Calculated properties

With r2SCAN ΔSCF on r2SCAN+rVV10 geometries, we obtain for an O atom (in C2H8GaHfO3; bonded to H and Hf; accepting an H bond from O) of the adsorbed product of the step Hf-O-H* + GaMe3 → Hf-O-GaMe2* + CH4 (earlier: HfCl4 binds at O-H and loses Cl as HCl, then H2O replaces the grafted group's Cl with OH, releasing HCl (three times)) on α-cristobalite SiO2(101) with 4.9 single silanols per nm² (coverage 0.61 per nm²) (remark: its lab check passed, but had no case like this; the product may have lower forms) an O 1s core-level binding energy (CLBE, from the surface's pre-adsorption vacuum level, aligned to one measured peak) of 537.75 eV, a XPS chemical shift of O 1s from the substrate component of -0.22 eV, an O 1s initial-state shift vs. the substrate line of -0.17 eV and a final-state contribution to the O 1s core-level shift relative to the substrate peak of -0.05 eV.